Relaxed structures from a DFT study of these cases:
- solid Fe(C5Me5)(C11H11) (C11H11 has SMILES Cc1ccc(C)[c-]2cccc12); molecular crystal
- gaseous Fe(C5Me5)(C11H11) (C11H11 has SMILES Cc1ccc(C)[c-]2cccc12)

They can include metastable forms, forms that only their symmetry keeps from distorting, and reference structures, such as a clean host or a free molecule. Many lattices were held, and may come from another functional.

The crystal (FeC21H26), relaxed in rev-vdW-DF2 with the lattice free:
{"group": "P2_1/c", "cell": {"a": 8.265, "b": 13.758, "c": 16.007, "beta": 115.71}, "sites": [["C", "4e", 0.0008, 0.1426, 0.5529], ["C", "4e", 0.0069, 0.2091, 0.7083], ["C", "4e", 0.0589, 0.1418, 0.6554], ["C", "4e", 0.0617, 0.2259, 0.8804], ["C", "4e", 0.0896, 0.1779, 0.804], ["C", "4e", 0.1122, 0.7038, 0.3257], ["C", "4e", 0.1744, 0.0694, 0.7183], ["C", "4e", 0.1843, 0.0333, 0.1227], ["C", "4e", 0.1939, 0.092, 0.8103], ["C", "4e", 0.2439, 0.019, 0.291], ["C", "4e", 0.2523, 0.5161, 0.1909], ["C", "4e", 0.264, 0.0684, 0.2212], ["C", "4e", 0.3005, 0.0359, 0.897], ["C", "4e", 0.3215, 0.0529, 0.3846], ["C", "4e", 0.3675, 0.1561, 0.246], ["C", "4e", 0.409, 0.2263, 0.1913], ["C", "4e", 0.4249, 0.1358, 0.4119], ["C", "4e", 0.4512, 0.1889, 0.3419], ["C", "4e", 0.4561, 0.7213, 0.655], ["C", "4e", 0.4785, 0.7001, 0.7473], ["C", "4e", 0.4943, 0.6722, 0.9903], ["Fe", "4e", 0.2794, 0.2045, 0.7573], ["H", "4e", 0.0448, 0.7152, 0.9771], ["H", "4e", 0.0492, 0.6391, 0.2833], ["H", "4e", 0.0788, 0.7171, 0.6299], ["H", "4e", 0.0884, 0.1952, 0.3832], ["H", "4e", 0.0964, 0.0892, 0.0747], ["H", "4e", 0.1047, 0.5332, 0.6141], ["H", "4e", 0.1108, 0.1206, 0.5355], ["H", "4e", 0.1115, 0.5915, 0.9831], ["H", "4e", 0.1418, 0.6866, 0.3982], ["H", "4e", 0.1499, 0.195, 0.9485], ["H", "4e", 0.1512, 0.5744, 0.1611], ["H", "4e", 0.1643, 0.5478, 0.7745], ["H", "4e", 0.2147, 0.515, 0.4133], ["H", "4e", 0.2416, 0.7155, 0.3223], ["H", "4e", 0.29, 0.0175, 0.0997], ["H", "4e", 0.2979, 0.0112, 0.4366], ["H", "4e", 0.2998, 0.0031, 0.6384], ["H", "4e", 0.3466, 0.6662, 0.9578], ["H", "4e", 0.3634, 0.2239, 0.1166], ["H", "4e", 0.3659, 0.0845, 0.9572], ["H", "4e", 0.3669, 0.5474, 0.2504], ["H", "4e", 0.3814, 0.6772, 0.5935], ["H", "4e", 0.4066, 0.5074, 0.3905], ["H", "4e", 0.4247, 0.6367, 0.7676], ["H", "4e", 0.4559, 0.1311, 0.5528], ["H", "4e", 0.475, 0.25, 0.512]]}

A free molecule (21 C, 1 Fe and 26 H atoms), relaxed in rev-vdW-DF2:
48
pbc="F F F"
H 0.794 2.621 -3.31
H -1.605 2.874 -2.76
H 3.059 2.056 -2.736
H 3.219 0.836 -1.443
H 3.459 2.549 -1.068
H -3.464 2.745 -1.24
H -2.999 3.231 0.413
H -3.289 1.523 0.049
H 0.341 -3.41 3.057
H 1.441 -2.024 3.219
H -0.282 -1.842 3.614
H -3.185 -0.947 1.251
H -2.311 -1.323 2.75
H -2.902 -2.64 1.714
H 2.957 -1.879 1.542
H 3.155 -1.616 -0.203
H 2.769 -3.239 0.414
H -2.302 -1.932 -2.065
H -1.759 -0.238 -2.129
H -2.996 -0.733 -0.953
H 0.753 -2.255 -2.766
H 2.081 -1.269 -2.117
H 0.583 -0.485 -2.666
H 0.827 0.837 3.22
H 2.659 1.029 1.238
H -1.602 1.479 2.215
C 0.464 2.393 -2.292
C -0.921 2.539 -1.974
C 1.396 1.988 -1.362
C -1.421 2.285 -0.716
C 2.856 1.853 -1.675
C -2.868 2.457 -0.363
C 0.424 -2.317 2.917
C -2.451 -1.631 1.703
C 2.568 -2.161 0.552
C -2.066 -1.047 -1.447
C 0.987 -1.37 -2.147
C 0.625 1.153 2.197
C 1.597 1.249 1.147
C -0.663 1.487 1.665
C 0.922 1.71 -0.04
C -0.489 1.859 0.283
C 0.139 -1.936 1.499
C -1.159 -1.627 0.949
C 1.106 -1.867 0.429
C -0.993 -1.365 -0.456
C 0.407 -1.513 -0.777
Fe 0.143 -0.092 0.666
